compound & symmetry & functional & electron effective mass [m_e] \\
\hline
Zn$_{5}$In$_{2}$Te$_{8}$ (zinc indium telluride) & I$\bar{4}$m2 & HSE06 with spin-orbit coupling where it matters, over all directions & 0.17 \\
GaAlSb2 & R3m & r2SCAN, without spin-orbit coupling, over all directions & 0.07 \\
hexagonal YInO$_{3}$ & P6$_{3}$cm & r2SCAN+rVV10, without spin-orbit coupling, over all directions & 0.41 \\
AgGa$_{3}$As$_{2}$Se$_{2}$ & P$\bar{4}$m2 & HSE06 with spin-orbit coupling where it matters, over all directions & 0.09 \\
ZnBeO$_{2}$ (zinc beryllium oxide) & Pna2$_{1}$ & HSE06 with spin-orbit coupling where it matters, over all directions & 0.41 \\
2H-WS$_{2}$ & P6$_{3}$/mmc & HSE06 with spin-orbit coupling where it matters, over all directions & 0.55 \\
SnTe$_{2}$ (tin telluride) & I$\bar{4}$2d & r2SCAN & 0.34 \\
ScWN$_{3}$ (scandium tungsten nitride) & R3c & r2SCAN, without spin-orbit coupling, over all directions & 0.67 \\
Cs$_{2}$SiH$_{6}$ & Fm$\bar{3}$m & r2SCAN & 0.45 \\
Ag$_{2}$In$_{2}$GeS$_{6}$ & Cc & HSE06 with spin-orbit coupling where it matters, over all directions & 0.26 \\
Ag3VO4 & C2/c & r2SCAN+rVV10, without spin-orbit coupling, over all directions & 1.61 \\
NaBiO$_{2}$ (sodium bismuth oxide) & C2/c & HSE06 with spin-orbit coupling where it matters, over all directions & 0.48 \\
InAl$_{2}$N$_{3}$ (indium aluminum nitride) & Cmc2$_{1}$ & r2SCAN, without spin-orbit coupling, over all directions & 0.29 \\
Cs$_{5}$BiO (cesium bismuth oxide) & Immm & HSE06 with spin-orbit coupling where it matters & 0.20 \\
Cs2PtI4 & P4/mmm & r2SCAN+rVV10, without spin-orbit coupling, over all directions & 0.67 \\
MgTe & F-43m & r2SCAN, without spin-orbit coupling, over all directions & 0.21 \\
ZnIn$_{2}$SnP$_{4}$ (zinc indium tin phosphide) & I$\bar{4}$ & HSE06 with spin-orbit coupling where it matters, over all directions & 0.11 \\
Ba$_{2}$BiInSe$_{5}$ (barium bismuth indium selenide) & Cmc2$_{1}$ & HSE06 with spin-orbit coupling where it matters, over all directions & 0.64 \\
Hg3SbBr2Cl & Pm & r2SCAN+rVV10, without spin-orbit coupling & 0.16 \\
NbSiO4 & Pmmn & r2SCAN, without spin-orbit coupling, over all directions & 1.68 \\
Sr$_{4}$Bi$_{2}$O (strontium bismuth oxide) & I4mm & r2SCAN+rVV10, without spin-orbit coupling, over all directions & 0.26 \\
rubicline (RbAlSi$_{3}$O$_{8}$) & - & r2SCAN, without spin-orbit coupling, over all directions & 0.50 \\
Cd$_{3}$AsI$_{2}$Cl & Pm & HSE06 with spin-orbit coupling where it matters & 0.19 \\